{"compound": "In/Pt(111) (single adatom, B step, triangular microfacet)", "method": "RPBE", "remark": "the same calculation in r2SCAN+rVV10 missed its lab check on barriers", "hopping barrier along the step's foot [eV]": 0.188}